silver palladium chloride Ag$_{2}$PdCl$_{4}$ (space group Cmce), p-type transport by r²SCAN with spin–orbit coupling (remark: The undoped crystal's own electrons and holes change the coefficient by 10 μV/K or more up to 10¹⁸ per cm³ at 900 K, and the second set's often at heavier doping and lower temperature too. Those values hang on the gap, and on giving electrons and holes the same relaxation time. r2SCAN usually makes a gap too narrow. HSE06 gives these bands a gap of 2.32 eV) => Seebeck coefficient at 900 K and a carrier concentration of 1e+18 cm⁻³ 668 uV/K, Seebeck coefficient at 900 K and a carrier concentration of 1e+19 cm⁻³ 558 uV/K, Seebeck coefficient at 900 K and a carrier concentration of 1e+20 cm⁻³ 363 uV/K, Seebeck coefficient at 900 K and a carrier concentration of 1e+21 cm⁻³ 173 uV/K
rubidium zinc iodide Rb$_{2}$ZnI$_{4}$ (space group P2$_{1}$/m), conduction-band electrons by HSE06 with spin–orbit coupling => Seebeck coefficient at 900 K and a carrier concentration of 1e+18 cm⁻³ -559 uV/K, Seebeck coefficient at 900 K and a carrier concentration of 1e+19 cm⁻³ -364 uV/K, Seebeck coefficient at 900 K and a carrier concentration of 1e+20 cm⁻³ -188 uV/K, Seebeck coefficient at 900 K and a carrier concentration of 1e+21 cm⁻³ -49 uV/K
Mg2ZnWN4 (space group I-42m), electrons by HSE06 with spin–orbit coupling => Seebeck coefficient at 900 K and a carrier concentration of 1e+18 cm⁻³ -605 uV/K, Seebeck coefficient at 900 K and a carrier concentration of 1e+19 cm⁻³ -407 uV/K, Seebeck coefficient at 900 K and a carrier concentration of 1e+20 cm⁻³ -215 uV/K, Seebeck coefficient at 900 K and a carrier concentration of 1e+21 cm⁻³ -67 uV/K
Sb$_{2}$O(SO$_{4}$)(TeO$_{3}$) (space group P$\bar{1}$), p-type transport by r²SCAN with spin–orbit coupling => Seebeck coefficient at 900 K and a carrier concentration of 1e+18 cm⁻³ 740 uV/K, Seebeck coefficient at 900 K and a carrier concentration of 1e+19 cm⁻³ 542 uV/K, Seebeck coefficient at 900 K and a carrier concentration of 1e+20 cm⁻³ 345 uV/K, Seebeck coefficient at 900 K and a carrier concentration of 1e+21 cm⁻³ 159 uV/K